* Gd1 K1 Te4 (space group P4/nbm): PBE computed band-gap energy 0.3 eV
* Cl4 Na2 Zn1 (space group I-42m): r2SCAN ρ_calc 1.97 g/cm³, formation energy with respect to competing phases 61 meV per atom, cohesive energy (E_coh) 3.01 eV atom⁻¹
* C2 N2 Se2 Sr1 (space group C2/c): r²SCAN+rVV10 ρ_calc 3.50 g/cm³, formation energy with respect to competing phases 264 meV per atom, cohesive energy (E_coh) 5.05 eV atom⁻¹
* NbO (space group P63/mmc): PBE magnetization M 0.0 μB/atom
* Au2 K2 S4 Sn1 (space group C222): r2SCAN modulus of elasticity in shear 5 GPa, Young's modulus (Y) 14 GPa
* Au1 Gd1 (space group Cmcm): r2SCAN ρ_calc 12.01 g/cm³, Fermi-level density of states 0.618 per eV per atom
* Co5 S8 (space group F-43m): r2SCAN E_f -0.5 eV atom⁻¹
* Be1 Cr1 Si1 (space group Fdd2), spin-paired calculation: r2SCAN ρ_calc 4.65 g/cm³, cohesive energy (E_coh) 3.99 eV atom⁻¹, Fermi-level density of states 0.44 per eV per atom
* Hg1 Mo1 O4 (space group C2/c): r2SCAN magnetization M 0.0 μB/atom
* F6 Hf1 Mg1 (space group Fm-3m): r2SCAN atomic volume 16 Å³ per atom
* As3 Tl1 Zn4 (space group R-3m): r²SCAN+rVV10 magnetization M 0.0 μB/atom
* Al1 Cs1 Ge1 Se4 (space group I222): PBE E_f -0.8 eV atom⁻¹